Relaxed structures from a DFT study of Cl substituting for Si at the coincidence interface of C54 TiSi2(001) with N-terminated TiN(111)

They can include metastable forms and reference structures, such as a clean host or a free molecule. Learned potentials proposed many of the starting structures, and made any amorphous part.

A periodic cell (ClN76Si79Ti97), relaxed in r2SCAN with the first 59 atoms held:
253
Lattice="11.873 4.1324 0 2.3153 12.3972 0 0.3063 0.0938 21.0042" pbc="T T T"
Ti 1.578 0.713 17.341
Ti 7.681 5.336 17.333
Ti 9.275 7.725 17.336
Ti 6.421 7.929 17.324
Ti 3.5 8.15 17.324
Ti 5.175 10.5 17.3
Ti 6.746 12.921 17.267
Ti 6.043 2.951 17.36
Ti 3.167 3.127 17.389
Ti 10.599 5.1 17.385
Ti 4.798 5.538 17.368
Ti 1.856 5.755 17.435
Ti 12.162 7.48 17.368
Ti 10.864 10.109 17.398
Ti 7.993 10.312 17.367
Ti 2.295 10.737 17.427
Ti 12.488 12.507 17.434
Ti 9.603 12.75 17.401
Ti 11.27 15.127 17.386
N 4.554 2.164 18.408
N 10.671 6.753 18.432
N 7.794 7.007 18.414
N 2.052 7.411 18.446
N 1.678 2.338 18.463
N 6.182 4.607 18.523
N 6.521 9.55 18.486
N 5.36 12.186 18.52
N 9.073 4.479 18.644
N 9.327 9.389 18.632
N 3.772 9.729 18.599
N 10.901 11.841 18.568
N 8.017 12.063 18.587
N 9.78 14.42 18.577
N 14.333 16.489 18.624
N 12.162 9.112 18.674
N 12.675 14.261 18.685
N 3.288 4.793 19.037
N 4.884 7.175 19.005
Ti 4.228 11.303 19.947
Si 6.691 12.444 19.869
Si 4.202 8.616 19.964
Ti 9.151 11.1 19.983
Si 9.044 5.598 20.117
Ti 6.818 7.095 20.14
Ti 11.35 15.359 20.13
Si 1.913 1.937 20.195
Ti 4.386 2.995 20.168
Si 6.701 4.378 20.225
Si 4.327 5.831 20.167
Ti 11.506 7.205 20.189
Si 9.211 8.439 20.199
Si 6.61 9.917 20.213
Si 9.079 14.273 20.209
Si 11.72 4.642 20.271
Ti 1.909 7.104 20.342
Si 11.635 9.757 20.302
Si 11.436 12.152 20.262
Si 13.279 13.705 20.264
Si 2.072 4.324 20.4
Ti 2.788 9.05 1.208
Si 7.547 11.802 1.24
Ti 5.232 13.23 1.185
Ti 9.969 4.933 1.285
Ti 5.225 4.986 1.304
Si 5.19 7.701 1.315
Ti 7.581 9.06 1.271
Si 5.215 10.56 1.281
Si 2.758 11.772 1.267
Ti 9.93 13.181 1.271
Si 12.342 14.664 1.337
Si 5.261 2.216 1.387
Si 0.544 2.258 1.414
Si 7.542 3.53 1.363
Si 2.891 3.583 1.384
Si 2.928 6.331 1.361
Si 7.675 6.346 1.365
Si 9.933 7.648 1.389
Si 9.976 10.421 1.351
Ti 12.392 9.081 1.461
Si 12.274 11.757 1.502
Ti 0.496 0.795 3.449
Si 2.865 2.193 3.418
Ti 5.22 9.102 3.416
Si 2.875 10.484 3.388
Si 7.612 10.492 3.431
Si 5.181 11.832 3.406
Si 5.196 3.544 3.456
Si 9.901 3.554 3.484
Ti 7.578 4.931 3.506
Ti 2.824 4.961 3.482
Si 9.979 6.336 3.484
Si 5.237 6.386 3.505
Si 7.574 7.642 3.462
Si 2.817 7.674 3.482
Si 12.275 7.667 3.544
Ti 9.959 9.057 3.506
Si 9.928 11.775 3.491
Ti 7.554 13.199 3.48
Ti 12.323 13.24 3.497
Si 9.962 14.593 3.477
Si 12.377 10.501 3.575
Si 3.938 1.593 5.55
Si 4.021 4.2 5.546
Si 11.075 5.472 5.529
Si 6.482 8.379 5.534
Si 3.978 9.843 5.501
Si 4.113 12.592 5.515
Ti 1.613 2.844 5.636
Si 8.8 4.24 5.64
Si 1.567 5.474 5.605
Si 6.307 5.54 5.622
Si 1.817 8.603 5.565
Si 8.751 9.787 5.594
Ti 6.389 11.151 5.64
Si 8.808 12.522 5.623
Si 11.097 13.863 5.645
Ti 13.529 15.272 5.598
Ti 6.388 2.851 5.67
Ti 8.781 6.993 5.709
Si 11.175 8.492 5.661
Ti 11.159 11.096 5.737
Ti 4.01 7.068 5.792
Si 1.567 7.145 7.389
Si 10.947 6.89 7.495
Si 5.134 9.094 7.482
Si 8.046 8.722 7.616
Si 4.616 2.765 7.726
Si 11.199 4.138 7.71
Si 3.806 5.123 7.727
Ti 6.318 6.926 7.74
Ti 4.026 11.34 7.657
Ti 8.815 11.056 7.77
Si 11.088 12.612 7.771
Si 8.924 13.787 7.818
Ti 11.142 15.242 7.833
Si 1.573 4.098 7.852
Si 6.567 4.326 7.897
Si 8.697 5.483 7.863
Si 13.494 14.041 7.881
Cl 6.427 11.881 8.009
Si 1.341 1.639 8.11
Si 11.388 10.285 8.369
Si 3.711 7.388 8.545
Si 9.81 8.805 9.408
Si 3.523 9.683 9.444
Si 8.134 6.988 9.55
Ti 1.87 5.804 9.794
Ti 3.158 3.108 9.923
Ti 10.511 5.109 9.942
Ti 12.104 7.57 9.931
Si 5.859 8.196 9.867
Ti 12.521 12.535 9.948
Ti 6.089 2.902 10.035
Ti 4.94 5.546 9.957
Si 3.895 12.272 9.981
Ti 9.689 12.669 9.99
Si 8.024 10.44 10.162
Si 11.336 15.141 10.281
N 6.606 9.524 10.848
N 12.024 4.194 11.039
N 3.331 4.833 11.023
N 9.305 9.431 11.047
N 4.561 2.223 11.107
N 10.696 6.723 11.131
N 1.984 7.425 11.113
N 1.693 2.486 11.166
N 9.129 4.282 11.208
N 6.217 4.562 11.165
N 5.035 7.248 11.15
N 12.321 9.159 11.159
N 3.62 9.791 11.197
N 11.038 11.826 11.176
N 8.15 11.909 11.159
N 5.156 12.208 11.179
N 12.563 14.194 11.197
N 9.841 14.395 11.16
N 7.849 6.956 11.253
Ti 3.084 1.505 12.292
Ti 9.254 6.017 12.342
Ti 3.369 6.513 12.268
Ti 10.812 8.416 12.314
Ti 2.126 9.06 12.324
Ti 12.35 10.805 12.315
Ti 6.571 11.325 12.3
Ti 8.21 13.641 12.325
Ti 7.541 3.676 12.412
Ti 4.667 3.906 12.404
Ti 1.853 4.135 12.357
Ti 12.139 5.861 12.351
Ti 6.335 6.193 12.367
Ti 7.911 8.616 12.405
Ti 4.997 8.881 12.387
Ti 9.593 11.05 12.395
Ti 3.72 11.464 12.439
Ti 11.11 13.429 12.49
Ti 12.843 15.801 12.452
N 1.573 0.764 13.631
N 6.057 2.923 13.615
N 3.172 3.155 13.621
N 10.608 5.101 13.617
N 7.714 5.31 13.639
N 4.786 5.55 13.61
N 1.92 5.778 13.615
N 12.189 7.525 13.597
N 9.308 7.703 13.604
N 6.413 7.914 13.602
N 3.519 8.133 13.592
N 10.907 10.086 13.641
N 8.013 10.312 13.574
N 5.15 10.527 13.593
N 12.515 12.48 13.643
N 9.617 12.711 13.642
N 6.736 12.934 13.589
N 2.267 10.712 13.66
N 11.282 15.11 13.677
Ti 4.558 2.222 14.844
Ti 7.787 6.977 14.847
Ti 4.926 7.19 14.831
Ti 8.144 11.955 14.822
Ti 5.245 12.182 14.824
Ti 1.68 2.436 14.872
Ti 11.932 4.15 14.916
Ti 9.086 4.369 14.887
Ti 6.182 4.588 14.917
Ti 3.31 4.826 14.894
Ti 10.674 6.766 14.864
Ti 2.036 7.402 14.911
Ti 12.284 9.171 14.873
Ti 9.403 9.385 14.864
Ti 6.521 9.591 14.856
Ti 3.643 9.815 14.856
Ti 11.022 11.766 14.937
Ti 12.666 14.159 14.911
Ti 9.765 14.383 14.889
N 3.056 1.487 16.075
N 7.575 3.646 16.124
N 4.666 3.878 16.126
N 1.798 4.099 16.131
N 12.07 5.82 16.112
N 9.19 6.043 16.121
N 6.275 6.251 16.113
N 3.407 6.47 16.143
N 10.791 8.455 16.111
N 7.893 8.651 16.079
N 5.025 8.843 16.073
N 9.5 11.056 16.145
N 6.644 11.252 16.051
N 3.773 11.459 16.124
N 8.259 13.666 16.08
N 2.139 9.074 16.151
N 12.4 10.829 16.167
N 11.134 13.449 16.155
N 12.776 15.817 16.159

A periodic cell (N76Si80Ti97), relaxed in r2SCAN with the first 59 atoms held:
253
Lattice="11.873 4.1324 0 2.3153 12.3972 0 0.3063 0.0938 21.0042" pbc="T T T"
Ti 1.578 0.713 17.341
Ti 7.681 5.336 17.333
Ti 9.275 7.725 17.336
Ti 6.421 7.929 17.324
Ti 3.5 8.15 17.324
Ti 5.175 10.5 17.3
Ti 6.746 12.921 17.267
Ti 6.043 2.951 17.36
Ti 3.167 3.127 17.389
Ti 10.599 5.1 17.385
Ti 4.798 5.538 17.368
Ti 1.856 5.755 17.435
Ti 12.162 7.48 17.368
Ti 10.864 10.109 17.398
Ti 7.993 10.312 17.367
Ti 2.295 10.737 17.427
Ti 12.488 12.507 17.434
Ti 9.603 12.75 17.401
Ti 11.27 15.127 17.386
N 4.554 2.164 18.408
N 10.671 6.753 18.432
N 7.794 7.007 18.414
N 2.052 7.411 18.446
N 1.678 2.338 18.463
N 6.182 4.607 18.523
N 6.521 9.55 18.486
N 5.36 12.186 18.52
N 9.073 4.479 18.644
N 9.327 9.389 18.632
N 3.772 9.729 18.599
N 10.901 11.841 18.568
N 8.017 12.063 18.587
N 9.78 14.42 18.577
N 14.333 16.489 18.624
N 12.162 9.112 18.674
N 12.675 14.261 18.685
N 3.288 4.793 19.037
N 4.884 7.175 19.005
Ti 4.228 11.303 19.947
Si 6.691 12.444 19.869
Si 4.202 8.616 19.964
Ti 9.151 11.1 19.983
Si 9.044 5.598 20.117
Ti 6.818 7.095 20.14
Ti 11.35 15.359 20.13
Si 1.913 1.937 20.195
Ti 4.386 2.995 20.168
Si 6.701 4.378 20.225
Si 4.327 5.831 20.167
Ti 11.506 7.205 20.189
Si 9.211 8.439 20.199
Si 6.61 9.917 20.213
Si 9.079 14.273 20.209
Si 11.72 4.642 20.271
Ti 1.909 7.104 20.342
Si 11.635 9.757 20.302
Si 11.436 12.152 20.262
Si 13.279 13.705 20.264
Si 2.072 4.324 20.4
Ti 2.784 9.045 1.207
Si 7.55 11.801 1.225
Ti 5.231 13.223 1.184
Ti 9.968 4.925 1.288
Ti 5.223 4.978 1.301
Si 5.185 7.693 1.307
Ti 7.58 9.049 1.254
Si 5.204 10.553 1.271
Si 2.751 11.756 1.269
Ti 9.929 13.178 1.273
Si 0.543 2.248 1.402
Si 5.267 2.211 1.386
Si 7.545 3.523 1.372
Si 2.89 3.573 1.382
Si 2.926 6.328 1.367
Si 7.672 6.337 1.364
Si 9.932 7.633 1.383
Ti 12.393 9.08 1.45
Si 9.976 10.417 1.351
Si 12.34 14.648 1.353
Si 12.272 11.759 1.514
Ti 0.492 0.783 3.434
Si 2.88 2.177 3.415
Si 7.597 7.651 3.444
Ti 5.205 9.096 3.398
Si 2.871 10.466 3.412
Si 7.607 10.466 3.384
Si 5.172 11.822 3.388
Si 5.202 3.532 3.454
Si 9.901 3.55 3.502
Ti 2.835 4.945 3.478
Ti 7.585 4.932 3.515
Si 9.991 6.325 3.486
Si 5.233 6.373 3.494
Si 2.798 7.668 3.487
Si 12.297 7.654 3.501
Ti 9.989 9.038 3.498
Si 9.952 11.774 3.482
Ti 7.554 13.184 3.475
Ti 12.335 13.221 3.538
Si 9.969 14.589 3.497
Si 12.401 10.485 3.581
Si 11.108 5.461 5.545
Si 6.383 8.306 5.469
Si 3.974 9.778 5.543
Si 8.783 9.837 5.486
Si 4.052 12.508 5.492
Si 3.985 1.606 5.575
Ti 1.626 2.826 5.558
Si 4.041 4.18 5.556
Si 1.612 5.482 5.616
Si 6.294 5.537 5.635
Si 1.822 8.54 5.65
Ti 6.416 11.092 5.566
Si 8.796 12.533 5.602
Ti 13.512 15.241 5.622
Ti 6.385 2.858 5.694
Si 8.804 4.259 5.658
Ti 8.782 6.994 5.677
Si 11.212 8.425 5.67
Ti 11.157 11.065 5.743
Si 11.095 13.847 5.695
Ti 3.997 7.008 5.776
Si 7.848 8.871 7.379
Si 11.024 6.804 7.537
Si 5.364 9.332 7.529
Si 2.59 1.444 7.616
Si 13.22 11.267 7.55
Si 11.195 4.181 7.728
Si 3.556 5.091 7.727
Ti 6.317 6.983 7.724
Ti 8.863 11.079 7.714
Ti 3.969 11.345 7.682
Si 4.734 2.851 7.802
Si 11.088 12.53 7.83
Si 8.885 13.732 7.81
Ti 11.111 15.269 7.838
Si 1.545 3.708 7.887
Si 6.614 4.415 7.906
Si 8.712 5.587 7.885
Si 13.456 14.081 7.933
Si 11.222 9.615 7.994
Si 6.402 11.737 8.014
Si 3.762 7.384 8.475
Si 3.53 9.623 9.446
Si 8.148 7.16 9.542
Si 9.404 9.218 9.497
Ti 1.894 5.79 9.824
Ti 3.188 3.123 9.916
Ti 4.933 5.551 9.934
Si 5.795 8.214 9.86
Si 7.49 10.832 9.883
Ti 6.109 2.919 10.027
Ti 10.481 5.108 9.959
Ti 12.095 7.581 9.998
Si 3.875 12.217 9.985
Ti 12.524 12.592 9.981
Ti 9.679 12.658 9.999
Si 11.321 15.152 10.278
N 6.591 9.559 10.82
N 3.326 4.852 11.016
N 4.567 2.225 11.103
N 1.669 2.477 11.095
N 12.006 4.192 11.056
N 10.69 6.736 11.131
N 1.979 7.426 11.105
N 12.314 9.163 11.139
N 8.119 11.921 11.125
N 9.116 4.292 11.212
N 6.212 4.577 11.156
N 7.852 6.974 11.247
N 5.031 7.243 11.153
N 9.437 9.389 11.24
N 3.608 9.8 11.202
N 11.037 11.82 11.155
N 5.142 12.212 11.194
N 12.554 14.209 11.203
N 9.838 14.393 11.163
Ti 3.069 1.51 12.276
Ti 9.249 6.03 12.346
Ti 3.366 6.514 12.268
Ti 10.825 8.414 12.339
Ti 2.124 9.055 12.33
Ti 12.346 10.807 12.312
Ti 6.573 11.319 12.347
Ti 8.197 13.661 12.323
Ti 7.534 3.685 12.412
Ti 4.656 3.92 12.387
Ti 1.864 4.133 12.362
Ti 12.136 5.847 12.363
Ti 6.34 6.212 12.359
Ti 7.935 8.649 12.372
Ti 4.992 8.881 12.394
Ti 9.568 11.04 12.381
Ti 3.716 11.464 12.442
Ti 11.099 13.432 12.494
Ti 12.833 15.801 12.459
N 1.574 0.765 13.633
N 6.05 2.934 13.614
N 3.174 3.154 13.619
N 10.602 5.103 13.622
N 7.707 5.317 13.637
N 4.788 5.555 13.606
N 1.916 5.779 13.611
N 12.2 7.516 13.613
N 9.303 7.708 13.611
N 6.416 7.926 13.593
N 3.516 8.137 13.596
N 10.905 10.096 13.646
N 8.008 10.321 13.582
N 5.14 10.527 13.606
N 12.508 12.482 13.643
N 9.608 12.716 13.639
N 6.733 12.943 13.592
N 2.261 10.713 13.666
N 11.275 15.112 13.676
Ti 4.555 2.226 14.838
Ti 7.774 6.979 14.848
Ti 4.92 7.191 14.832
Ti 8.147 11.965 14.831
Ti 5.243 12.189 14.824
Ti 1.679 2.44 14.873
Ti 11.93 4.155 14.916
Ti 9.082 4.375 14.882
Ti 6.178 4.591 14.917
Ti 3.306 4.829 14.888
Ti 10.677 6.766 14.874
Ti 2.031 7.402 14.908
Ti 12.289 9.168 14.883
Ti 9.4 9.39 14.861
Ti 6.517 9.59 14.859
Ti 3.639 9.818 14.862
Ti 11.02 11.773 14.941
Ti 12.657 14.161 14.916
Ti 9.766 14.386 14.888
N 3.059 1.489 16.077
N 7.574 3.65 16.123
N 4.664 3.88 16.124
N 1.8 4.101 16.133
N 12.071 5.821 16.114
N 9.187 6.045 16.119
N 6.271 6.252 16.113
N 3.403 6.469 16.145
N 10.788 8.457 16.113
N 7.893 8.652 16.08
N 5.023 8.843 16.074
N 9.499 11.057 16.147
N 6.643 11.254 16.051
N 3.77 11.46 16.126
N 8.256 13.671 16.081
N 2.137 9.075 16.151
N 12.399 10.829 16.166
N 11.13 13.451 16.157
N 12.774 15.82 16.159

A periodic cell (ClN76Si79Ti97), relaxed in r2SCAN with the first 59 atoms held:
253
Lattice="11.873 4.1324 0 2.3153 12.3972 0 0.3063 0.0938 21.0042" pbc="T T T"
Ti 1.578 0.713 17.341
Ti 7.681 5.336 17.333
Ti 9.275 7.725 17.336
Ti 6.421 7.929 17.324
Ti 3.5 8.15 17.324
Ti 5.175 10.5 17.3
Ti 6.746 12.921 17.267
Ti 6.043 2.951 17.36
Ti 3.167 3.127 17.389
Ti 10.599 5.1 17.385
Ti 4.798 5.538 17.368
Ti 1.856 5.755 17.435
Ti 12.162 7.48 17.368
Ti 10.864 10.109 17.398
Ti 7.993 10.312 17.367
Ti 2.295 10.737 17.427
Ti 12.488 12.507 17.434
Ti 9.603 12.75 17.401
Ti 11.27 15.127 17.386
N 4.554 2.164 18.408
N 10.671 6.753 18.432
N 7.794 7.007 18.414
N 2.052 7.411 18.446
N 1.678 2.338 18.463
N 6.182 4.607 18.523
N 6.521 9.55 18.486
N 5.36 12.186 18.52
N 9.073 4.479 18.644
N 9.327 9.389 18.632
N 3.772 9.729 18.599
N 10.901 11.841 18.568
N 8.017 12.063 18.587
N 9.78 14.42 18.577
N 14.333 16.489 18.624
N 12.162 9.112 18.674
N 12.675 14.261 18.685
N 3.288 4.793 19.037
N 4.884 7.175 19.005
Ti 4.228 11.303 19.947
Si 6.691 12.444 19.869
Si 4.202 8.616 19.964
Ti 9.151 11.1 19.983
Si 9.044 5.598 20.117
Ti 6.818 7.095 20.14
Ti 11.35 15.359 20.13
Si 1.913 1.937 20.195
Ti 4.386 2.995 20.168
Si 6.701 4.378 20.225
Si 4.327 5.831 20.167
Ti 11.506 7.205 20.189
Si 9.211 8.439 20.199
Si 6.61 9.917 20.213
Si 9.079 14.273 20.209
Si 11.72 4.642 20.271
Ti 1.909 7.104 20.342
Si 11.635 9.757 20.302
Si 11.436 12.152 20.262
Si 13.279 13.705 20.264
Si 2.072 4.324 20.4
Ti 2.792 9.046 1.2
Si 7.555 11.793 1.204
Ti 5.238 13.233 1.171
Ti 9.976 4.929 1.279
Ti 5.226 4.981 1.302
Si 5.191 7.692 1.3
Ti 7.582 9.047 1.251
Si 9.972 10.423 1.34
Si 5.207 10.563 1.271
Si 2.757 11.765 1.276
Ti 9.936 13.179 1.256
Si 12.347 14.662 1.33
Si 0.55 2.24 1.418
Si 5.261 2.242 1.383
Si 7.55 3.529 1.357
Si 2.889 3.589 1.399
Si 2.919 6.307 1.374
Si 7.676 6.335 1.36
Si 9.938 7.634 1.38
Ti 12.391 9.066 1.457
Si 12.28 11.74 1.501
Si 2.867 2.18 3.408
Si 7.6 7.646 3.441
Si 2.824 7.68 3.443
Ti 5.228 9.098 3.389
Si 2.9 10.463 3.411
Si 7.63 10.477 3.37
Si 5.158 11.85 3.387
Ti 7.579 13.178 3.411
Si 9.979 14.581 3.449
Ti 0.502 0.781 3.468
Si 5.199 3.557 3.477
Si 9.924 3.55 3.475
Ti 2.865 4.943 3.543
Ti 7.587 4.919 3.506
Si 10.017 6.324 3.475
Si 5.258 6.375 3.474
Si 12.312 7.647 3.542
Ti 9.999 9.05 3.479
Si 9.964 11.77 3.471
Ti 12.333 13.228 3.482
Si 12.405 10.475 3.571
Si 3.981 1.564 5.462
Si 6.45 8.376 5.489
Si 1.811 8.544 5.528
Si 4.034 9.771 5.535
Si 8.76 9.764 5.533
Ti 6.431 11.204 5.523
Ti 6.454 2.851 5.6
Si 8.806 4.229 5.63
Si 1.573 5.458 5.647
Si 11.086 5.459 5.552
Si 6.312 5.558 5.63
Si 11.216 8.471 5.631
Si 8.77 12.534 5.573
Si 4.152 12.596 5.603
Si 11.102 13.827 5.641
Ti 13.514 15.234 5.578
Ti 1.618 2.827 5.655
Si 4.063 4.109 5.716
Ti 4.015 7.04 5.671
Ti 8.809 6.957 5.665
Ti 11.181 11.064 5.718
Si 10.847 6.919 7.499
Si 1.917 7.126 7.456
Si 6.345 9.646 7.498
Si 8.483 8.486 7.626
Si 11.102 4.065 7.699
Ti 6.346 7.044 7.699
Ti 8.752 11.036 7.696
Ti 3.965 11.195 7.666
Si 8.999 13.69 7.717
Si 6.409 4.361 7.833
Si 3.918 5.503 7.751
Si 11.134 12.563 7.768
Si 13.428 13.97 7.836
Ti 11.085 15.235 7.814
Si 1.727 4.069 7.865
Si 8.587 5.449 7.853
Si 4.232 8.531 7.858
Si 6.34 11.918 8.043
Si 1.135 1.529 8.089
Si 11.498 10.213 8.296
Cl 4.216 1.974 8.394
Si 9.614 9.365 9.498
Si 8.073 6.98 9.553
Si 3.222 9.742 9.579
Ti 10.502 5.145 9.907
Ti 1.851 5.781 9.858
Ti 12.071 7.579 9.91
Si 5.755 8.208 9.851
Si 7.434 10.84 9.853
Ti 12.578 12.539 9.908
Ti 6.027 2.88 9.974
Ti 3.106 3.152 10.03
Ti 4.983 5.552 10.013
Si 3.905 12.24 9.957
Ti 9.684 12.644 9.97
Si 11.32 15.148 10.272
N 6.548 9.55 10.785
N 12.023 4.198 11.035
N 3.332 4.868 11.054
N 10.696 6.748 11.114
N 4.995 7.251 11.13
N 2 7.422 11.109
N 8.106 11.918 11.104
N 9.815 14.399 11.124
N 4.548 2.256 11.185
N 1.67 2.509 11.178
N 9.124 4.288 11.195
N 6.212 4.552 11.151
N 7.841 6.973 11.246
N 12.321 9.158 11.156
N 9.406 9.373 11.22
N 11.024 11.826 11.172
N 5.14 12.223 11.194
N 12.54 14.198 11.195
N 3.604 9.8 11.273
Ti 3.065 1.495 12.316
Ti 9.256 6.021 12.331
Ti 3.361 6.523 12.278
Ti 10.828 8.415 12.327
Ti 12.332 10.824 12.313
Ti 6.573 11.316 12.345
Ti 8.197 13.655 12.322
Ti 7.525 3.681 12.396
Ti 4.66 3.924 12.417
Ti 1.849 4.151 12.4
Ti 12.129 5.855 12.354
Ti 6.34 6.221 12.403
Ti 7.926 8.647 12.357
Ti 4.982 8.869 12.402
Ti 2.095 9.052 12.357
Ti 9.549 11.037 12.368
Ti 3.716 11.469 12.448
Ti 12.834 15.81 12.442
Ti 11.093 13.431 12.475
N 1.565 0.767 13.641
N 6.056 2.931 13.619
N 3.17 3.161 13.642
N 10.598 5.104 13.614
N 7.71 5.31 13.629
N 4.784 5.562 13.623
N 1.909 5.79 13.629
N 12.19 7.518 13.619
N 9.299 7.708 13.599
N 6.41 7.929 13.596
N 3.51 8.143 13.611
N 10.898 10.094 13.638
N 8.005 10.317 13.576
N 5.135 10.532 13.61
N 12.497 12.483 13.646
N 9.602 12.714 13.629
N 6.732 12.939 13.6
N 2.253 10.72 13.666
N 11.273 15.112 13.665
Ti 4.559 2.225 14.845
Ti 7.772 6.976 14.841
Ti 4.919 7.192 14.843
Ti 8.139 11.964 14.828
Ti 5.24 12.194 14.837
Ti 1.671 2.441 14.884
Ti 11.925 4.156 14.915
Ti 9.074 4.374 14.874
Ti 6.18 4.59 14.921
Ti 3.308 4.834 14.911
Ti 10.669 6.762 14.868
Ti 2.027 7.404 14.916
Ti 12.282 9.169 14.888
Ti 9.394 9.391 14.858
Ti 6.514 9.585 14.85
Ti 3.633 9.825 14.869
Ti 11.012 11.772 14.929
Ti 12.651 14.158 14.913
Ti 9.765 14.386 14.888
N 3.058 1.491 16.081
N 7.575 3.647 16.124
N 4.667 3.879 16.129
N 1.796 4.104 16.138
N 12.065 5.822 16.115
N 9.185 6.045 16.118
N 6.272 6.252 16.114
N 10.783 8.456 16.109
N 7.891 8.651 16.079
N 5.021 8.845 16.077
N 9.497 11.056 16.146
N 6.641 11.25 16.05
N 3.767 11.462 16.128
N 8.257 13.669 16.082
N 3.401 6.474 16.151
N 2.133 9.077 16.154
N 12.393 10.83 16.167
N 11.128 13.449 16.157
N 12.769 15.82 16.155
